Formula & Space group & Case & Method & Result \\
\hline
Ni7Zn & Fm-3m & double counting: fixed, kelvin: 600 & PBEsol+DMFT at 600 K with a fixed double counting, paramagnetic & DMFT spectral gap in the paramagnetic state 0.0 eV; ratio of the DMFT effective mass to the band mass 1.90; Sommerfeld coefficient γ per formula unit from DMFT 94.8 mJ/(mol K²); max. long-lived local moment mz (DMFT, PM phase) 0.20 Bohr magnetons; largest DMFT instantaneous local moment m_inst along the spin quantisation axis 1.02 Bohr magnetons \\
BiGaO3 & Cm & - & HSE & theoretical lowest direct bandgap 3.92 eV \\
CsLiMgH4 & Cm & - & r²SCAN & net magnetization 0.00 Bohr magnetons per atom \\
SrMo6Se6 & P-1 & - & HSE & theoretical energy gap 0.29 eV \\